Task: estimate the r2SCAN+rVV10 result for an isolated slab with 8 metal-atom layers built from bulk ferroelectric Pca21 HfO$_{2}$ in the (101) orientation (polar axis c, in-plane lattice relaxed, with areas as cut, with 1 × (OH⁻ added on the positive face and H⁺ added on the negative face) per 36 Å² cell) (remark: not checked against measurements).
Answer: mean bond length in cation layer 7 (counted from the polarization's positive face) 2.113 Å and mean bond length in cation layer 8 (counted from the polarization's positive face) 2.062 Å